| Compound | Symmetry | Case | Method | Remark | Result |
|---|---|---|---|---|---|
| BiP | R3m | (11-20) surface, 6.1 Å film | PBE+D3(BJ) | doubtful: it includes the strain energy of another functional's geometry | γ_surf 0.90 J/m2 |
| Si2GeN4 | P21/m | (0 1 0) surface plane, slab thickness = 7.4 Å | PBE | - | conduction band minimum below the vacuum level 4.73 eV |